Calculated properties

BeHg3TeS3 [No. 160]
functional: PET-OMat-S (machine-learned potential)
transverse speed of sound in a polycrystal: 1.634 km/s
elastic Debye temperature: 184.8 K

MoPt4 [No. 87], (001) biaxial strain, ε_∥ = +1%, ε_⊥ = 0
functional: r2SCAN
lowest optical phonon at the zone centre (negative if imaginary): 106.0 cm⁻¹

Nb6Cr [No. 12], -0.5% axial strain in the [100] direction
functional: r2SCAN
density of states within about 0.2 eV of the Fermi level: 1.199 states/eV per atom
energy relative to the unstrained cell: 0.006 meV/atom
uniaxial stress, positive in tension: -0.454 GPa

ZrNi5 [No. 65], +0.8% axial strain in the [010] direction
functional: PBEsol
volume: 11.9 Å³/atom

BaAgZnAl2 [No. 44]
functional: PBEsol
density: 5.392 g/cm³
mean distance to the nearest neighbour: 2.802 Å
lattice constant a: 4.563 Å
lattice constant b: 4.581 Å
lattice constant c: 10.74 Å
mean distance from the Ba site to its 16 nearest neighbours: 3.508 Å

KNa2P [No. 59]
functional: PBEsol
remark: doubtful: the gap is so narrow that the bands may be inverted
mean electron effective mass: 0.09 m_e

Y3InN [No. 221], +0.75% biaxial strain parallel to (001)
functional: HSE06
density of states within about 0.2 eV of the Fermi level: 0.357 states/eV per atom
energy relative to the unstrained cell: 1.586 meV/atom
mean in-plane stress, positive in tension: 1.505 GPa

Sc2AlN3 [Immm], -1.5% uniaxial strain along [001]
functional: LDA
theoretical band gap: 0.36 eV

CrB-type CaSi
functional: PBEsol
lowest optical phonon at the zone centre (negative if imaginary): 150.9 cm⁻¹
electron-phonon coupling constant λ: 0.252
electrons' mean free path at 300 K: 8.745 nm

WSnS2Se2 [No. 164], keeping the VSnS2Se2 lattice
functional: rVV10
remark: without LO-TO splitting
highest zone-center phonon frequency: 340 cm-1

AuCuGa2Te4 [No. 121]
functional: HISS
theoretical band gap: 0.70 eV

ordered Ga0.2Al0.8P0.8As0.2 [No. 160]
functional: PBEsol
mean electron effective mass: 0.33 m_e